When RbMoBr6 (R-3m) is calculated with MACE-MPA-0 (machine-learned potential), the volume is 36.1 Å³ per atom.
When Rh3CoCu6Al2 (Cm) is calculated with HSE03, the density of states within about 0.4 eV of the Fermi level is 0.306 states/eV per atom, the spin polarisation near the Fermi level is -15.07 % and the largest spin moment on one atom is 2.396 μB.